r2SCAN-L predicts that ordered W0.5Mo0.5O2 [Cmmm, no. 65] (uniaxial strain ε = -0.75% along [001]) has an electronic density of states near the Fermi level (within about 0.2 eV) of 0.305 states/eV per atom, a strain energy Es of 0.832 meV per atom and a tension-positive uniaxial stress of -3.015 GPa.
LAK gives Hf2GaC [P63/mmc] an electronic density of states near the Fermi level (within about 0.2 eV) of 0.262 states/eV per atom.